Calculated properties

Q: What does HSE06+D3(BJ) give for a neutral Se-on-Sn antisite (next to 1 S and 5 Se) in Sn2Ge2SSe7 (space group Pm) (24-atom cell, from the pure elements) (remark: doubtful: it includes the strain energy of another functional's geometry)?
A: The E_f is 2.16 eV.

Task: estimate the PBEsol+D3(BJ) result for SbGaO2S (space group P4mm).
Answer: cell volume per atom 15.2 Å3/atom

Q: What does HSE06 hybrid DFT give for Pt3NiPd8 (space group P1) (remark: doubtful: it includes the strain energy of another functional's geometry)?
A: The formation energy per atom is -0.09 eV atom⁻¹.

Task: estimate the HSE06 hybrid DFT result for the Sc_Zr defect in ordered Hf0.75Zr0.25O2 (space group I-42m) (site fraction 1/5).
Answer: calculated largest energy gap near the Fermi level 6.081 eV and calculated occupied-unoccupied gap 0.000 eV

Q: What does MS-B86bl give for the Sn_Ni defect in NiB (space group Cmcm) (site fraction 1/12)?
A: The electronic density of states near the Fermi level (within about 0.4 eV) is 0.405 states/eV per atom.

Task: estimate the DFT (PBEsol) result for the Bi_Sn defect in SnRhLa (space group P31m) (site fraction 1/9).
Answer: electronic density of states near the Fermi level (within about 0.4 eV) 0.601 states/eV per atom

Q: What does r2SCAN+D3(BJ) give for ordered Zr0.75Ti0.25Te2 (space group R-3m)?
A: The lattice parameter along the a axis is 7.869 angstrom, the lattice parameter c is 20.81 angstrom, the crystallographic density Dx is 5.992 g/cm³, the average distance from each atom to its closest neighbor is 2.843 angstrom and the average distance between Zr and its 6 nearest neighbours is 2.893 angstrom.

Task: estimate the r2SCAN meta-GGA result for the V_Al^{×} defect (site 4 of 4) in ordered Sc0.5Al0.5N (space group Pm) (32-atom supercell, referenced to the pure elements).
Answer: E_f 8.52 eV

Q: What does DFT-LDA give for AuAgCa2As2(11-20) (space group P-6m2) (4.4 Å thin film)?
A: The valence band maximum below the vacuum level is 4.07 eV.

Task: estimate the HSE06 hybrid DFT result for In substituting for Sr in BaSr2AlO4F (space group I4/mcm) (1 in 8).
Answer: lattice parameter along the a axis 6.896 angstrom, lattice parameter c 11.19 angstrom, average nearest-neighbor distance at the 8-coordinate dopant site 2.662 angstrom and atomic volume change ΔΩ/Ω0 -0.242 %

Q: What does r2SCAN meta-GGA give for SnHfS4 (space group Imma)?
A: The average distance between Hf and its 6 nearest neighbours is 2.556 angstrom.

Task: estimate the PBEsol+D3 result for K substituting for Rb (8-fold site) in Rb3MgH5 (space group I4/mcm) (1 in 12) (remark: doubtful: it includes the strain energy of another functional's geometry).
Answer: energy of substitution 0.04 eV